Task: estimate the DFT-PBEsol result for triclinic VRuO<sub>3</sub> (space group P-1, triclinic).
Answer: calculated band gap 0.00 eV

Task: estimate the DFT (LDA) result for Cr2PdTe6 (space group P-31m).
Answer: calculated band gap 0.00 eV